Task: estimate the r2SCAN result for Sc2PtB6 [Pbam].
Answer: real part of the relative permittivity at 633 nm 5.8 and imaginary part of the dielectric function at 633 nm 13

Q: What does r2SCAN give for Ca2CuSn3 [Pmm2]?
A: The real part of the relative permittivity at 633 nm is 6.7 and the imaginary part of the dielectric function at 633 nm is 23.

Task: estimate the r²SCAN+rVV10 result for copper indium selenide [P3m1].
Answer: real part of the relative permittivity at 633 nm 12 and imaginary part of the dielectric function at 633 nm 4.2

Q: What does r²SCAN+rVV10 give for stannite Cu2HgGeTe4 [I-42m]?
A: The real part of the relative permittivity at 633 nm is 9.5 and the imaginary part of the dielectric function at 633 nm is 8.5.